Calculated properties

Crystal, Symmetry, Case, Functional, Remark, Result
amorphous indium gallium zinc oxide with an atomic ratio of In:Ga:Zn = 3:1:1, -, "O atom (bonded to 3 In; to 3 In and 1 Ga without the defect; 1.75 Å from the defect) at interstitial H (charge -1; as a hydroxyl; nearest metals Ga at 2.5 Å, In at 2.7 Å, In at 3.0 Å, In at 3.0 Å and In at 3.3 Å)", HSE06 on r2SCAN geometries, "such values missed their lab check; a learned potential made the glass; it may ionize in a larger cell; metals trap two of the electrons, and in HSE06 such forms are almost never as stable as charge +1; includes a lasting rearrangement of the glass", nuclear quadrupole coupling constant C_Q of ¹⁷O 3.50 MHz
dissociation of IrHCl3 into IrCl3 and H in the gas phase, -, -, PBE0-D3(BJ)//ωB97X-D3(BJ), not checked against measurements, D_0 2.59 eV
180° domain wall on (010) in polar orthorhombic (Pca21) ZrO2, -, "with the tetragonal pattern reversed and the polar layers in register, which is locally Pbca, strained across the polar axis by 0% along a and +3% along b", r2SCAN+rVV10, not checked against measurements, "domain wall formation energy (DWE) 5.6 mJ/m²; domain-wall propagation barrier for one step of the whole wall, O crossing the cation plane 213.1 mJ/m²; field that removes the barrier for the whole wall to move at 0 K (with oxygen crossing the cation plane) 12 MV/cm; change in polarization across the wall, with oxygen crossing the cation plane 135.8 μC cm⁻²; wall-normal expansion -3 pm"
β-phase Si3N4 (0001) surface with areal densities of 6.0 NH2/nm² and 6.0 NH/nm², -, "band of the symmetric Si-C stretch of CH3 bonded to Si (mixed with the Si-N stretch of N bonded to two C and Si; one mode per cell) at the reacting site after the step N-H* + SiMe2(NMe2)2 → N-SiMe2(NMe2)* + HNMe2, 1.5 nm² cell", r2SCAN+rVV10, not checked against measurements; the product may have lower forms, IR band intensity per simulation cell (electric field along the surface normal) 1.9 km/mol
the gas-phase reaction Si(nPr)(OMe)3 + NH3 → Si(nPr)(NH2)(OMe)2 + MeOH, -, -, ωB97M-V//PBE0-D3(BJ), not checked against measurements; the barrier from the reactants' complex may be much higher, "enthalpy of activation at 298 K (one step, relative to separated reactants) 119.9 kJ mol⁻¹; Gibbs free energy of activation at 298 K and 1 bar (one step, relative to separated reactants) 172 kJ mol⁻¹; Gibbs free energy of activation at 500 K and 1 bar (one step, relative to separated reactants) 206 kJ mol⁻¹; Gibbs free energy of activation at 700 K and 1 bar (one step, relative to separated reactants) 238 kJ mol⁻¹"
β-gallium(III) oxide, -, "substitutional lithium on the gallium site, on the Ga site with 4 O neighbours at a mean 1.84 Å, net spin 2 μB at charge 0 and 1 μB at charge -1", r²SCAN, "the carrier changes its orbital on the way; from an extrapolated curve; such barriers missed their lab check, and real ones can be far lower", "classical thermal barrier for electron capture from the 1D configuration-coordinate model, starting charge state 0 0.94 eV; electron capture barrier from Marcus theory (initial charge state 0) 0.99 eV"
gas-phase reaction CH2CHOH → CH2CHO + H, -, -, a collision-limit estimate on CCSD(T)//PBE0-D3(BJ) with Lindemann falloff, not checked against measurements, "log k upper limit (base 10, k in s⁻¹) at 300 °C and 100 Pa N2 -16.3"
interstitial Ru in Si-rich a-SiN:H (13 at.% H), -, "charge +4, Fermi level at mid-gap, mean over cells' lowest sites", DD-PBE0 on r2SCAN geometries, not checked against measurements; the glass is a bond-switching model, solution energy relative to an isolated Ru atom 0.75 eV
amorphous indium gallium zinc oxide with an atomic ratio of In:Ga:Zn = 1:3:6, -, "O atom (neighbours Ga at 1.83 Å (which has 4 O), Zn at 1.94 Å (4 O), In at 2.18 Å (5 O)), defect-free, quenched sample 3, 1 eV broadening, energy scale calibrated to ZnO's measured peak", r2SCAN with a full core hole, such values missed their lab check; a learned potential made the glass, "oxygen K-edge photoabsorption onset (defined by σ reaching 0.25 Mb) 532.10 eV; O K-edge absorption centroid position in the 528–548 eV window 538.18 eV; O K-edge NEXAFS peak position (1st of 3) 534.9 eV; O K-edge photoabsorption peak location (no. 2 of 3) 537.5 eV; E_peak (O K-edge absorption, peak 3 of 3) 544.0 eV"
interstitial Mo inside the layer in free-standing monolayer 2H-MoS2, -, -, rev-vdW-DF2, the same atoms are lower as another defect; such values missed their lab check, (+/0) thermodynamic transition level above the valence band edge 0.17 eV; (+/0) thermodynamic transition level below the conduction band edge 1.56 eV; absolute (+1/0) transition level (vacuum level = 0) -5.99 eV; (0/−) thermodynamic transition level above the valence band edge 1.95 eV; (0/−) thermodynamic transition level below the conduction band edge -0.22 eV; absolute (0/-1) transition level (vacuum level = 0) -4.21 eV
gaseous NbF4(NHMe), -, name: tetrafluoro(methylamido)niobium, binary-encounter-Bethe (BEB) theory on Hartree-Fock orbitals with an ωB97M-V threshold, not checked against measurements; Hartree-Fock's electronic state may differ from DFT's, "kiz (Maxwellian, Te = 2 eV) 9e-17 m³/s; kiz (Maxwellian, Te = 3 eV) 8.7e-16 m³/s; kiz (Maxwellian, Te = 5 eV) 7.3e-15 m³/s; kiz (Maxwellian, Te = 10 eV) 5.2e-14 m³/s"
IGZO (InGaZnO4), P2/m, "complex formed by substitutional aluminum on the gallium site and a vacant zinc site, Ga and Zn ordered in rows, charge -2", r²SCAN, such values missed their lab check, O 1s binding energy shift relative to defect-free bulk in the initial-state approximation (single atom 3.4 Å from the defect centre) -0.80 eV; O 1s binding energy shift relative to defect-free bulk in the initial-state approximation (single atom 3.6 Å from the defect centre) -1.38 eV
"the aqueous conversion of [Ce(H2O)8]³⁺ (square antiprismatic, doublet) to [Ce(H2O)7]³⁺ (capped octahedral, doublet)", -, balanced by liquid water, LC-ωPBE-D3(BJ)/SMD//B3LYP-D4 with no outer waters, not checked against measurements, ΔG° at 25 °C 4.2 kJ mol⁻¹
amorphous HfO2 with 6.7 OH per 100 Å² of surface, -, "(cyclopentadienyl)tris(dimethylamido)hafnium adsorbed on a full inhibitor layer of pyrrole (bound by pyrrole + OH* → C4H4N* + H2O; 3.3 per nm²), 1.19 nm² cell", transition-state theory on HSE06-D3(BJ)//r2SCAN+rVV10, not checked against measurements; one patch of a glass that a learned potential made; with estimated vibrations, "Ea(molecular desorption, 250 °C) in the Arrhenius rate law 1.00 eV; log10[k_des,mol (s⁻¹)] at 150 °C 7.2; log10[k_des,mol (s⁻¹)] at 250 °C 9.5; log10[k_des,mol (s⁻¹)] at 350 °C 11.0"
H interstitial in 4:2:3 (In:Ga:Zn) amorphous In-Ga-Zn oxide, -, 168-atom sample no. 1, HSE06, a learned potential made the glass; not checked against measurements; the RPA puts such levels lower in energy, "charge transition level ε(+1/-1) below the CBM using the lowest-energy site of each charge state (-1 state restricted to the hydride) -1.10 eV; E_CBM − ε(+1/-1), each charge state in its own ground-state site -1.04 eV"
wurtzite AlN, P63mc, "O on N's site next to Si on Al's site, in its lowest form at each charge", r²SCAN, the pair may not be bound; not checked against measurements, "lowest eigenvalue of the elastic dipole tensor in charge state +2, with the Fermi level at the VBM (positive for lattice expansion) -10.2 eV; P2 (principal elastic dipole components ordered P1 ≤ P2 ≤ P3, positive = expansive), q = +2, EF = E_VBM -10.2 eV; highest elastic dipole principal value for the defect with charge +2, Fermi level at the top of the valence band (expansion positive) 8.2 eV"